Crystal	Space group	Theory	Remark	Result
triclinic Ni₂InSb₃	P1	r2SCAN+rVV10	-	magnetic moment 0.00 μ_B/atom
Ba2HfNbTe6	P21/m	r2SCAN+rVV10	the magnetic order is undecided	magnetic moment 0.10 μ_B/atom
orthorhombic MgPdCu	Ama2	r²SCAN	-	density 7.52 g cm⁻³; decomposition energy (negative if stable) 19 meV atom⁻¹; atomisation energy per atom 3.69 eV per atom; density of states at the Fermi energy 0.28 per eV per atom
orthorhombic InRuO₃	Cmcm	r²SCAN	-	theoretical band gap 0.26 eV